Calculated properties

| formula | case | method | remark | monolayer formation energy per molecule from the uncoated substrate and the vapor (negative values favorable) [eV] |
|---|---|---|---|---|
| Rh(111) (clean surface) | ordered monolayer of C6H6O (R-OH → RO* + ½ H2, R = phenyl), 4.02 molecules per nm², 2 per cell | r2SCAN+rVV10 on rev-vdW-DF2 geometries | not checked against measurements; a ring has leant over, and binds through its carbons | -1.44 |